Calculated properties

the reaction CHCHCCH(O)CH2CH2CC* + O* → CCHCCH(O)CH2CH2CC* + OH* on Ir(100) by harmonic transition-state theory on RPBE//rev-vdW-DF2 => log10 of the site-normalized forward rate constant in s⁻¹ at unit coverages, 200 °C 5.0, log10 of the site-normalized forward rate constant in s⁻¹ at unit coverages, 300 °C 6.4, log10 of the site-normalized forward rate constant in s⁻¹ at unit coverages, 400 °C 7.5, 300 °C reverse rate constant per site at unit coverages, log10(k/s⁻¹) 8.4
vitreous Ta$_{2}$O$_{5}$, reaction Ta-O + H2S → Ta-SH + H-O of one molecule with one Ta-O bond, one representative site, d(Ta–O) = 2.02 Å, ∠Ta–O–Ta = 167°, attacked Ta bound to 6 O, leaving O to 2 Ta by r2SCAN+rVV10 (remark: this method missed its lab check on reaction energies; a learned potential made the glass; other bonds change too; the search is unsure in glasses with a metal; the attacked bond doesn't fully break) => reaction energy relative to the gas-phase molecule and the pristine glass (negative = exothermic) 0.88 eV
bond scission of adsorbed Pt(CH$_{2}$CHCH$_{2}$)$_{2}$ that gives Pt(CH$_{2}$CHCH$_{2}$)(CH$_{2}$CCH$_{2}$)* and H* on platinum (111) by harmonic transition-state theory on optB88-vdW//rev-vdW-DF2 (remark: the same calculation in rev-vdW-DF2 missed its lab check on barriers) => 200 °C forward rate constant, log10(k/s⁻¹) 6.0, 300 °C forward rate constant, log10(k/s⁻¹) 7.3, 400 °C forward rate constant, log10(k/s⁻¹) 8.3, 300 °C reverse rate constant per site at unit coverages, log10(k/s⁻¹) 6.6, log10 of the probability of reaction per surface impingement from the gas at 300 °C 0.0
gaseous Co(NH2)(iPr-amd), name: amido(N,N'-diisopropylacetamidinato)cobalt by G0W0@ωB97X-D3(BJ)//ωB97X-D3(BJ) (remark: not checked against measurements) => ionisation energy of occupied level 19, counted from the highest, degenerate levels grouped 12.5 eV, ionisation energy of occupied level 20, counted from the highest, degenerate levels grouped 12.6 eV, ionisation energy of occupied level 21, counted from the highest, degenerate levels grouped 12.7 eV, ionisation energy of occupied level 22, counted from the highest, degenerate levels grouped 12.8 eV, ionisation energy of occupied level 23, counted from the highest, degenerate levels grouped 12.8 eV, ionisation energy of occupied level 24, counted from the highest, degenerate levels grouped 13.3 eV
a Si dangling bond (backed by three Si) with added S near the interface of HfO2 on Si(001), 0.6 Å into the Si from interface 1, the upper (001) face of Si against HfO2 by DFT-HSE06 (remark: one site in one model; one charge is only metastable; a lower structure may be missing; the passivant also bonds to other atoms; the defect moves or rebonds away from this site; a nearby site is lower; a lower state of another sort isn't counted; its depth differs with its charge; this method missed its lab check) => 0/-1 CTL with respect to the VBM of Si 1.22 eV
cubic GaP, Pd$_{\mathrm{Ga}}$ center, ground-state structure at each charge state q by DFT-HSE06 (remark: the spin is unsure; not checked against measurements) => (2−/−) double acceptor level above the valence band 1.42 eV, ∂(ε(-1/-2) − E$_{VBM}$)/∂P 5 meV/GPa, ∂(E$_{CBM}$ − ε(-1/-2))/∂P -25 meV/GPa
monoclinic ZrO$_{2}$ in #14, nearest-neighbor Ga$_{\mathrm{Zr}}$–N$_{\mathrm{O}}$ pair, charge +3, spin 1/2, on the O site with 3 Zr at a mean 2.09 Å, about C1 symmetry, nucleus: Ga with 4 O at 1.86 to 1.97 Å and 1 N at 1.94 Å, part of the defect, 1.94 Å from the atom with the most spin by DD-PBE0 on HSE06 geometries (remark: the isotropic part lacks core polarization) => ⁶⁹Ga isotropic hyperfine coupling 103 MHz, ⁶⁹Ga anisotropic hyperfine parameter b (A∥ = a + 2b) 11.5 MHz
2H-MoS$_{2}$, nearest-neighbor C$_{\mathrm{S}}$–Cl$_{\mathrm{S}}$ pair, 2H polytype, at the measured lattice, charge +1, C3v symmetry, local vibrational mode: the highest of 2 by DFT-r2SCAN => harmonic vibrational frequency shift on substituting ¹³C for the defect's ¹²C -22.4 cm^-1
ordered Ga$_{0.5}$Al$_{0.5}$Sb in #115, Mo$_{\mathrm{Al}}$ center, ordered alloy by r2SCAN+rVV10 with HSE06 band edges (remark: such peaks were too low in GaN) => luminescence peak if a centre of charge 0 captures a hole radiatively 0.50 eV
an As dangling bond (backed by one Al, one Ga and one In) with added SH near the interface of Al2O3 on As-terminated In0.5Ga0.5As(001), 0.8 Å into the In0.5Ga0.5As from interface 2, the lower As-terminated (001) face of In0.5Ga0.5As against Al2O3 by DFT-HSE06 (remark: one site in one model; the defect moves or rebonds away from this site; the site was built around H, so may be tight; a lower structure may be missing; the passivant also bonds to other atoms; includes a wider rearrangement of the stack; a nearby site is lower; a lower state of another sort isn't counted; not checked against measurements) => binding energy of SH (positive for bound) referenced to the free SH radical, E$_{F}$ at the valence-band maximum of In$_{0.5}$Ga$_{0.5}$As 1.37 eV, binding energy relative to an isolated SH radical (positive if bound), E$_{F}$ at the middle of the In$_{0.5}$Ga$_{0.5}$As gap 1.63 eV
4H-SiC, Ca$_{\mathrm{C}}$ center, 4H structure, off-center Ca_C(h) with charge +2, phonon scattering by carriers excluded, direction-averaged by HSE06 (partly with r2SCAN force constants) + T-matrix and Boltzmann transport (remark: the same calculation in r2SCAN missed its lab check on dopants that give free carriers; the defect's scattering is probably a little low; may not be converged in the phonon mesh; rough, as its electronic state depends on the k-points) => κ$_{lat}$(300 K) at a defect concentration of 1×10¹⁷ cm⁻³ 467 W/m-K, lattice thermal conductivity at 300 K for a defect concentration of 1 × 10¹⁸ cm⁻³ 435 W/m-K, phonon contribution to the thermal conductivity at 300 K with 1 × 10¹⁹ defects per cm³ 316 W/m-K, lattice thermal conductivity at 300 K for a defect concentration of 1 × 10²⁰ cm⁻³ 148 W/m-K
ordered Hf$_{0.5}$Zr$_{0.5}$O$_{2}$ in #7, nearest-neighbor C$_{\mathrm{O}}$–N$_{\mathrm{O}}$ pair, polar orthorhombic phase, Hf and Zr in alternate (001) planes, charge 0, spin 1/2, on the O site with 2 Hf and 2 Zr at a mean 2.19 Å and the O site with 2 Hf and 2 Zr at a mean 2.19 Å, about C1 symmetry, nucleus: C with 1 N at 1.43 Å, 2 Zr at 2.19 to 2.20 Å and 2 Hf at 2.38 to 2.60 Å, part of the defect and with the most spin by DD-PBE0 on HSE06 geometries => isotropic ¹³C hyperfine coupling constant 39.6 MHz, axial component b of the carbon-13 hyperfine tensor (A∥ = a + 2b) 49.3 MHz, net unpaired spin inside the atomic Voronoi polyhedron 0.529 electrons
AlRu in #221, dissolved Y, element-rich limits at μ$_{i}$ = μ$_{i}$(pure element) or where a vacancy formation energy reaches zero, other compounds neglected by PBEsol on r2SCAN geometries (remark: the same calculation in r2SCAN missed its lab check; this route is in doubt) => activation energy for Ru-vacancy-mediated diffusion at equilibrium under Ru-rich conditions, referenced to the most stable site 4.75 eV, activation energy for Al-vacancy-mediated diffusion at equilibrium under Ru-rich conditions, referenced to the most stable site 5.55 eV, activation energy for Ru-vacancy-mediated diffusion at equilibrium under Al-rich conditions, referenced to the most stable site 2.53 eV, activation energy for Al-vacancy-mediated diffusion at equilibrium under Al-rich conditions, referenced to the most stable site 8.34 eV
amorphous 1:2:1 indium-gallium-zinc oxide, O atom (bonded to 2 In and 1 Ga; 2.58 Å from the defect) at interstitial H (charge +1; as a hydroxyl; nearest metals Ga at 2.4 Å, Ga at 2.5 Å, In at 2.6 Å, Ga at 2.7 Å and In at 3.0 Å) by LAK on r2SCAN geometries (remark: such values missed their lab check; a learned potential made the glass) => C_Q(¹⁷O) 3.80 MHz
breakdown of CHCHCCHCHCHCCO already adsorbed on rhodium (100) into CHCHCCHCHCHC* and CO* by rev-vdW-DF2 (remark: not checked against measurements) => ΔE$_{rxn}$ (species adsorbed separately) -0.64 eV
fluorinated bixbyite Y2O3(111), with 3.1 bridging F per nm², surface Y atom (bonded to 5 O and F, and to O of the adsorbate; 1.2 Å below the adsorbate-free surface's top heavy atom) beside reacted MoO2Cl2 (split into ClMoO2 (on O and Y) and Cl (on Y)), coverage 0.52 per nm² by HSE06 ΔSCF on r2SCAN+rVV10 geometries (remark: its lab check passed, but had no case like this; its calibration, in a metal, may not carry over; other products may be lower; less sure for a transition metal in a compound) => Y 3d5/2 core-level binding energy (CLBE, from the surface's pre-adsorption vacuum level, aligned to one measured peak) 161.78 eV